transition-state theory on rev-vdW-DF2//r2SCAN+rVV10 gives the reaction BCl3 → BCl2* + Cl* (opening one of the surface's Si-O bonds) on dehydrated a-SiO2 (1.4 free OH nm⁻², strained and exposed Si) (surface cell area 1.45 nm², p = 10 Pa) (remark: this method missed its lab check on sticking probabilities; one patch of a glass that a learned potential made; the slab has a lower form) an Arrhenius Ea of the reaction from the adsorbed state at 250 °C of 0.22 eV, a base-10 logarithm of the unimolecular rate constant from the adsorbed state in s⁻¹ at 250 °C of 11.3, a lg(k_rev/s⁻¹), T = 250 °C of -0.4 and a log10 of the forward turnover frequency in s⁻¹ at 250 °C, neglecting the reverse reaction of 2.1.